First-principles data

Crystal, Space group, Theory, Result
tetragonal Co7Fe3, P4/mmm, DFT (r2SCAN), V/N 11 Å³/atom
cubic Fe16Hf6Si7, Fm-3m, DFT (r2SCAN), mass per unit volume 9.34 g cm⁻³; E_compound − E_competing phases 61 meV per atom; E_coh per atom 5.44 eV atom⁻¹; density of states at the Fermi energy 0.69 per eV per atom
monoclinic Ca9Fe2N8, C2/m, DFT (r2SCAN), ΔE_f -0.9 eV atom⁻¹
monoclinic La3N2Sb, C2/m, DFT (r2SCAN), net magnetization 0.0 μ_B/atom
orthorhombic As2Cd, Pna2_1, hybrid DFT (HSE06), computed direct gap E_g^dir 1.66 eV
Cs2GeTe3O12, R-3m, DFT (r2SCAN), shear modulus 93 GPa; modulus of elasticity 228 GPa
Sr5P8, C2/m, hybrid DFT (HSE06), computed energy gap 1.9 eV
cubic CuSe2, Pa-3, DFT (r2SCAN), "r2SCAN square-wire resistivity ρ (w = 8 nm, T = 300 K) 66.9 μΩ·cm"